Computed values

With GAM, we obtain for tetragonal CaSiSnZn<sub>2</sub> in I-4m2, No. 119 a density of electronic states g(E) within roughly 0.2 eV on either side of the Fermi level of 0.166 states/eV per atom. Calculations on tetragonal Al<sub>5</sub>LaY<sub>4</sub> in P4/mmm, No. 123 with PET-OMat-S (machine-learned potential) yield a lowest zone-center optical phonon frequency (negative if imaginary) of 62.52 cm-1. Calculations on orthorhombic CuSbSn in Pmn2<sub>1</sub>, No. 31 with PBEsol yield a formation energy from the elements of 0.02 eV/atom. With HSE06, we obtain for tetragonal AlCa<sub>3</sub>N<sub>3</sub> in P4/mmm, No. 123 (+2% [001] uniaxial strain) a density of electronic states g(E) within roughly 0.2 eV on either side of the Fermi level of 0.132 states/eV per atom, an energy difference ΔE with respect to the unstrained lattice of 2.448 meV per atom and a σ (uniaxial, tension positive) of 2.371 GPa. Calculations on orthorhombic As<sub>3</sub>Ga<sub>5</sub>Sb<sub>2</sub> in Imm2, No. 44 with PBEsol yield a volume of 24.9 Å^3/atom. Calculations on rhombohedral Al<sub>5</sub>AsP<sub>2</sub>Sb<sub>2</sub> in R3m, No. 160 (under biaxial strain of -3% in the (0001) plane) with r2SCAN yield an a of 3.972 Å, a c of 51.13 Å, a D<sub>calc</sub> of 3.675 g/cm3, an average nearest-neighbor distance of 2.440 Å, a distance from aluminum to the closest atom in its first coordination shell of 2.368 Å and a d<sub>max</sub> from Al to its first coordination shell of 2.650 Å. With HSE06+D3(BJ), we obtain for rhombohedral GeS<sub>6</sub>Sc<sub>2</sub>Si in R3, No. 146 a conduction-band effective mass of 0.89 m₀. Calculations on tetragonal CaGa<sub>2</sub>NiPt in I-4m2, No. 119 with HSE06 yield a calculated bandgap energy of 0.00 eV. Calculations on orthorhombic HgSn<sub>2</sub>Te<sub>5</sub>Zn<sub>2</sub> in Imm2, No. 44 with HSE06 yield a calculated bandgap energy of 0.00 eV. With HSE06, we obtain for rhombohedral Cu<sub>5</sub>Pb in R32, No. 155 (remark: without LO-TO splitting) a highest phonon wavenumber at q = 0 (without LO–TO splitting) of 193 cm-1. Calculations on monoclinic K<sub>4</sub>PdPtS<sub>4</sub> in Cm, No. 8 with AM05 yield an energy relative to the composition-weighted average of K<sub>2</sub>PtS<sub>2</sub> and K<sub>2</sub>PdS<sub>2</sub> in their Cmc21 forms of 0.025 meV per atom. With rev-vdW-DF2, we obtain for tetragonal AgBO<sub>2</sub> (silver metaborate) in I-42d, No. 122 a lowest zone-center optical phonon frequency (negative if imaginary) of 106.9 cm-1, an average lattice thermal conductivity at room temperature of 8.122 W m⁻¹ K⁻¹, a lattice thermal conductivity κ<sub>⊥</sub> (normal to c) at room temperature of 8.201 W m⁻¹ K⁻¹, a c-axis component of the lattice thermal conductivity tensor at room temperature of 7.965 W m⁻¹ K⁻¹ and an isotropic average of the lattice thermal conductivity tensor at room temperature in the absence of isotopic disorder of 8.209 W m⁻¹ K⁻¹. Calculations on rhombohedral As<sub>2</sub>B<sub>2</sub>BaO<sub>7</sub> in R32, No. 155 with r2SCAN+D3(BJ)-ATM yield a calculated bandgap energy of 4.34 eV. With r2SCAN, we obtain for monoclinic N<sub>6</sub>Si<sub>3</sub>Y<sub>2</sub> in C2/m, No. 12 a ⟨ε<sub>∞</sub>⟩ of 5.213 and a mean long-wavelength refractive index of 2.283. Calculations on tetragonal Al<sub>2</sub>SnTe in I-42d, No. 122 with HSE06 yield a calculated direct gap E<sub>g</sub>,dir of 1.769 eV. With MACE-MPA-0 (machine-learned potential), we obtain for cubic RhTi<sub>3</sub> in Fm-3m, No. 225 (remark: not the ground state) a formation energy from the elements of -0.37 eV/atom. With PET-MAD-S 1.6+D3(BJ) (machine-learned potential), we obtain for trigonal Ga<sub>6</sub>In<sub>2</sub>SSe<sub>7</sub> in P3m1, No. 156 (remark: without LO-TO splitting) a highest phonon wavenumber at q = 0 (without LO–TO splitting) of 322 cm-1. With PBEsol, we obtain for tetragonal Al<sub>5</sub>RhZr in P4/mmm, No. 123 a K<sub>0</sub> of 120 GPa. With HSE06, we obtain for tetragonal Ce<sub>3</sub>Ni<sub>2</sub>O<sub>6</sub> in I4/mmm, No. 139 a density of electronic states g(E) within roughly 0.4 eV on either side of the Fermi level of 0.197 states/eV per atom, a spin polarisation of the electronic states near the Fermi level of 98.82 % and a largest atomic spin magnetic moment of 0.839 μ_B. With PET-OMat-S (machine-learned potential), we obtain for tetragonal AuBa<sub>2</sub>CoN in P4/mmm, No. 123 (at 1.5 gigapascals) a lowest zone-center optical phonon frequency (negative if imaginary) of 41.92 cm-1. Calculations on monoclinic C<sub>2</sub>MoTa<sub>2</sub>V in Pm, No. 6 with PBEsol (remark: without LO-TO splitting) yield a highest phonon wavenumber at q = 0 (without LO–TO splitting) of 733 cm-1. With HSE06, we obtain for tetragonal AlCuTi<sub>2</sub> in P4/mmm, No. 123 (lattice parameters set to Ti<sub>2</sub>AlAg values) a lowest zone-center optical phonon frequency (negative if imaginary) of 147.0 cm-1. Calculations on SrYB2O6 in R-3 with PBEsol (remark: doubtful: the average over energy may be far from the value at the Fermi level itself, and can even change the other way) yield a density of electronic states g(E) within roughly 0.2 eV on either side of the Fermi level of 0.795 states/eV per atom. Calculations on hexagonal CdKSb in P6<sub>3</sub>/mmc, No. 194 with PBEsol yield a lowest zone-center optical phonon frequency (negative if imaginary) of 21.89 cm-1.